First-principles data

Task: estimate the HSE06 result for a defect pair of a zirconium-for-aluminum substitution and a calcium-for-aluminum substitution in sapphire (alumina) (global-minimum configuration found for each charge state) (remark: the supercell may bias an open shell's anisotropy; not checked against measurements).
Answer: algebraically smallest eigenvalue of P_ij, the elastic dipole tensor, in the +1 charge state with E_F at the valence-band edge (positive if the crystal expands) 35.5 eV, median eigenvalue of P_ij for q = +1 and E_F = E_v (positive = lattice expansion) 36.4 eV and maximum eigenvalue of the elastic dipole tensor P_ij for q = +1 and E_F = E_VBM (positive = expansive) 40.6 eV

Task: estimate the r²SCAN result for a nickel-for-hafnium substitution in hafnon (hafnium silicate) (global-minimum configuration found for each charge state) (remark: the supercell may bias an open shell's anisotropy; not checked against measurements).
Answer: minimum principal component of the elastic dipole tensor for q = 0 (positive = expansive) -5.0 eV, intermediate principal elastic dipole component, charge 0 (sign convention: positive = expansive) 3.3 eV and P_1 in the 0 charge state (elastic dipole principal values ordered P_1 ≥ P_2 ≥ P_3, positive for dilatation of the crystal) 10.8 eV

Q: What does r²SCAN give for a defect pair of a zirconium-for-scandium substitution and a nitrogen-for-oxygen substitution in bixbyite scandium oxide (global-minimum configuration found for each charge state) (remark: the supercell may bias an open shell's anisotropy; not checked against measurements)?
A: The algebraically smallest eigenvalue of P_ij, the elastic dipole tensor, in the +1 charge state with E_F at the valence-band edge (positive if the crystal expands) is 3.6 eV, the median eigenvalue of P_ij for q = +1 and E_F = E_v (positive = lattice expansion) is 4.7 eV and the maximum eigenvalue of the elastic dipole tensor P_ij for q = +1 and E_F = E_VBM (positive = expansive) is 6.3 eV.

Task: estimate the DD-r2SCAN result for a defect pair of a germanium-for-silicon substitution and a carbon-for-silicon substitution in β-silicon nitride (global-minimum configuration found for each charge state) (remark: the supercell may bias an open shell's anisotropy; not checked against measurements).
Answer: algebraically smallest eigenvalue of P_ij, the elastic dipole tensor, in the -1 charge state with E_F at the valence-band edge (positive if the crystal expands) -8.0 eV, median eigenvalue of P_ij for q = -1 and E_F = E_v (positive = lattice expansion) -3.8 eV and maximum eigenvalue of the elastic dipole tensor P_ij for q = -1 and E_F = E_VBM (positive = expansive) 13.3 eV

Q: What does r²SCAN give for a defect pair of a copper interstitial defect and a gallium-for-silicon substitution in alpha-quartz silica (global-minimum configuration found for each charge state) (remark: the supercell may bias an open shell's anisotropy; not checked against measurements)?
A: The algebraically smallest eigenvalue of P_ij, the elastic dipole tensor, in the +1 charge state with E_F at the valence-band edge (positive if the crystal expands) is -0.9 eV, the median eigenvalue of P_ij for q = +1 and E_F = E_v (positive = lattice expansion) is 2.3 eV and the maximum eigenvalue of the elastic dipole tensor P_ij for q = +1 and E_F = E_VBM (positive = expansive) is 8.1 eV.

Task: estimate the HSE06 result for a defect pair of a vacancy on the oxygen sublattice and a sulfur-for-oxygen substitution in cubic yttrium oxide (space group #206) (at the energy minimum of the migration path) (remark: a rival form or path lies close; not checked against measurements).
Answer: algebraically smallest eigenvalue of P_ij, the elastic dipole tensor, in the +2 charge state with E_F at the valence-band edge (positive if the crystal expands) 1.7 eV, median eigenvalue of P_ij for q = +2 and E_F = E_v (positive = lattice expansion) 11.4 eV and maximum eigenvalue of the elastic dipole tensor P_ij for q = +2 and E_F = E_VBM (positive = expansive) 17.1 eV

Q: What does DD-r2SCAN give for a palladium-for-germanium substitution in argutite (germanium dioxide) (global-minimum configuration found for each charge state) (remark: the supercell may bias an open shell's anisotropy; not checked against measurements)?
A: The algebraically smallest eigenvalue of P_ij, the elastic dipole tensor, in the -1 charge state with E_F at the valence-band edge (positive if the crystal expands) is 7.3 eV, the median eigenvalue of P_ij for q = -1 and E_F = E_v (positive = lattice expansion) is 16.7 eV and the maximum eigenvalue of the elastic dipole tensor P_ij for q = -1 and E_F = E_VBM (positive = expansive) is 18.6 eV.

Q: What does DD-r2SCAN give for a silver-for-gallium substitution in CuAu-I ordered InGaAs2 (space group #115) (atomically ordered alloy, global-minimum geometry for each charge state q) (remark: not checked against measurements)?
A: The algebraically smallest eigenvalue of P_ij, the elastic dipole tensor, in the -2 charge state with E_F at the valence-band edge (positive if the crystal expands) is 1.9 eV, the median eigenvalue of P_ij for q = -2 and E_F = E_v (positive = lattice expansion) is 1.9 eV and the maximum eigenvalue of the elastic dipole tensor P_ij for q = -2 and E_F = E_VBM (positive = expansive) is 5.8 eV.

Q: What does HSE06 give for Ca on Hf's site next to Nb on Hf's site in monoclinic HfO2 (space group P21/c) (in its lowest form at each charge) (remark: the pair may not be bound; the supercell may bias an open shell's anisotropy; not checked against measurements)?
A: The algebraically smallest eigenvalue of P_ij, the elastic dipole tensor, in the -3 charge state with E_F at the valence-band edge (positive if the crystal expands) is 7.7 eV, the median eigenvalue of P_ij for q = -3 and E_F = E_v (positive = lattice expansion) is 12.1 eV and the maximum eigenvalue of the elastic dipole tensor P_ij for q = -3 and E_F = E_VBM (positive = expansive) is 23.6 eV.

Q: What does DD-r2SCAN give for a defect pair of a carbon-for-oxygen substitution and a beryllium-for-gallium substitution in beta-gallium oxide (space group #12) (global-minimum configuration found for each charge state) (remark: not checked against measurements)?
A: The algebraically smallest eigenvalue of P_ij, the elastic dipole tensor, in the +3 charge state with E_F at the valence-band edge (positive if the crystal expands) is -3.4 eV, the median eigenvalue of P_ij for q = +3 and E_F = E_v (positive = lattice expansion) is 4.4 eV and the maximum eigenvalue of the elastic dipole tensor P_ij for q = +3 and E_F = E_VBM (positive = expansive) is 24.2 eV.

Q: What does r²SCAN give for N on O's site next to W on In's site in bixbyite In2O3 (space group Ia-3) (in its lowest form at each charge) (remark: the pair may not be bound; not checked against measurements)?
A: The algebraically smallest eigenvalue of P_ij, the elastic dipole tensor, in the +4 charge state with E_F at the valence-band edge (positive if the crystal expands) is 5.9 eV, the median eigenvalue of P_ij for q = +4 and E_F = E_v (positive = lattice expansion) is 10.6 eV and the maximum eigenvalue of the elastic dipole tensor P_ij for q = +4 and E_F = E_VBM (positive = expansive) is 11.7 eV.

Task: estimate the DD-r2SCAN result for a defect pair of a phosphorus-for-silicon substitution and a magnesium-for-silicon substitution in 4H-silicon carbide (global-minimum configuration found for each charge state) (remark: not checked against measurements).
Answer: algebraically smallest eigenvalue of P_ij, the elastic dipole tensor, in the -1 charge state with E_F at the valence-band edge (positive if the crystal expands) 5.6 eV, median eigenvalue of P_ij for q = -1 and E_F = E_v (positive = lattice expansion) 7.9 eV and maximum eigenvalue of the elastic dipole tensor P_ij for q = -1 and E_F = E_VBM (positive = expansive) 8.2 eV